[transition-state theory on optB88-vdW//r²SCAN+rVV10] bare W(110), reaction [C2H6N]* + Hf(OiPr)4 → OiPr* + [C2H6N]Hf(OiPr)3 (Hf(OiPr)4 = tetraisopropoxohafnium) at a full inhibitor layer of bis(dimethylamino)dimethylsilane (bound by SiMe2(NMe2)2 → SiC4H12N* + C2H6N*; 1.3 per nm²), 1.48 nm² cell, gas at 10 Pa (remark: not checked against measurements; from a constrained structure, not a true saddle; with estimated vibrations): base-10 logarithm of the unimolecular rate constant from the adsorbed state in s⁻¹ at 250 °C = -9.6
[transition-state theory on HSE06-D3(BJ)//r²SCAN+rVV10] a-SiO₂ (4.1 OH/nm²), reaction O-H* + Ru(tmm)(CO)3 → O-Ru(CO)3(tmm·H)* (Ru(tmm)(CO)3 = tricarbonyl(trimethylenemethane)ruthenium) at a full inhibitor layer of butylphosphonic acid (bound by BuPO3H2 + OH* → PC4H10O3* + H2O; 3.4 per nm²), less one molecule per cell,, 1.45 nm² cell, gas at 10 Pa (remark: not checked against measurements; one patch of a glass that a learned potential made; the slab has a lower form; with estimated vibrations): base-10 logarithm of the unimolecular rate constant from the adsorbed state in s⁻¹ at 250 °C = -4.7
[transition-state theory on rev-vdW-DF2//r²SCAN+rVV10] Si(110), with one H on each top Si atom, reaction Si2H6 → SiH2(SiH3)* + H* (opening one of the surface's Si-Si bonds), 1.25 nm² cell, gas at 10 Pa (remark: this method missed its lab check on sticking probabilities; with estimated vibrations): base-10 logarithm of the unimolecular rate constant from the adsorbed state in s⁻¹ at 250 °C = -11.0
[transition-state theory on rev-vdW-DF2//r²SCAN+rVV10] a-Al₂O₃ (7.2 OH/nm²), reaction O-[C3H9Si]* + MoO2Cl2 → O-MoOCl2(O[C3H9Si])* at a full inhibitor layer of hexamethyldisilazane (bound by SiMe3(NHSiMe3) + H* → SiC3H9* + SiC3H11N; 2.7 per nm²), 1.11 nm² cell, gas at 10 Pa (remark: not checked against measurements; one patch of a glass that a learned potential made; the slab has a lower form; with estimated vibrations): base-10 logarithm of the unimolecular rate constant from the adsorbed state in s⁻¹ at 400 °C = 3.0
[transition-state theory on HSE06-D3(BJ)//r²SCAN+rVV10] Ge(100)-(2×1), with one H on each dimer atom, reaction Ge-H* + SiMe3(NMe2) → Ge-NMe2* + SiHMe3 (SiMe3(NMe2) = (dimethylamino)trimethylsilane), 1.28 nm² cell, gas at 10 Pa (remark: r2SCAN+rVV10 missed its lab check on sticking probabilities; with estimated vibrations): base-10 logarithm of the unimolecular rate constant from the adsorbed state in s⁻¹ at 250 °C = -5.1
[transition-state theory on rev-vdW-DF2//r²SCAN+rVV10] clean (0001) facet of Ru, reaction [C4H9S]* + CoCp(CO)2 → [C4H9S]Co(C5H5)(CO)* + CO (CoCp(CO)2 = dicarbonyl(cyclopentadienyl)cobalt) at a full inhibitor layer of butanethiol (bound by BuSH → C4H9S* + ½ H2; 5.7 per nm²), less one molecule per cell,, 1.57 nm² cell, gas at 10 Pa (remark: not checked against measurements; from a constrained structure, not a true saddle; the top may be a constrained point on the way into the layer; with estimated vibrations): base-10 logarithm of the unimolecular rate constant from the adsorbed state in s⁻¹ at 250 °C = -0.1
[transition-state theory on optB88-vdW//r²SCAN+rVV10] amorphous Si₃N₄, surface groups: 4.3 NH₂/nm² + 4.3 NH/nm², reaction RuO4 → RuO4* (in which the surface's Si-N bond parts) at a full inhibitor layer of octylphosphonic acid (bound by OctPO3H2 + NH2* → PC8H18O3* + NH3; 4.3 per nm²), 1.16 nm² cell, gas at 10 Pa (remark: not checked against measurements; from a constrained structure, not a true saddle; its edge-sharing tetrahedra may be unusually reactive; one patch of a glass that a learned potential made; the slab has a lower form; with estimated vibrations): base-10 logarithm of the unimolecular rate constant from the adsorbed state in s⁻¹ at 250 °C = -40.5
[transition-state theory on optB88-vdW//r²SCAN+rVV10] a-Ta₂O₅ (4.7 OH/nm²), reaction Si(nPr)(OMe)3 → Si(nPr)(OMe)2* + OMe* (Si(nPr)(OMe)3 = trimethoxy(propyl)silane), 1.27 nm² cell, gas at 10 Pa (remark: r2SCAN+rVV10 missed its lab check on sticking probabilities; one patch of a glass that a learned potential made; the slab has a lower form): base-10 logarithm of the unimolecular rate constant from the adsorbed state in s⁻¹ at 250 °C = 4.3